Calculated properties

r²SCAN gives Cs2BaIrO4 [I-4m2, #119] (remark: not the ground state) a formation energy of -1.65 eV per atom. HSE12s gives B2 CoFe [Pm-3m] (+1.6% uniaxial strain along [001], other dimensions held) a calculated band gap of 0.00 eV. In experiments on unstrained CoFe (phase not stated), the band gap is 0 eV (metallic, no gap). WC gives Li5HCl4 [I4/mmm, #139] a calculated lowest direct bandgap of 4.636 eV. HSE gives Ni2CuAl6 [Immm, #71] a volume of 15.3 A^3/atom. GGA-PBEsol predicts that Ag3SO4F [P-43m, #215] (-1.2% isotropic strain within the (001) plane) has a volume of 13.5 A^3/atom. vdW-DF gives Nb2PtNiCu2Al2 [P-4m2, #115] a calculated band gap of 0.00 eV. r²SCAN gives Rh5Pt [P4/mmm, #123] (remark: doubtful: it includes the strain energy of another functional's geometry) a formation energy of 0.00 eV per atom. HSE gives Li4Ge2S5O [Cm, #8] a calculated band gap of 1.63 eV.